{"compound": "GaAl2As3", "space_group": "C222", "method": "DFT (PBEsol)", "longitudinal wave speed cL in a polycrystal [km/s]": 5.447, "shear sound speed (polycrystalline) [km/s]": 3.097, "Debye temperature (elastic) [K]": 361.1}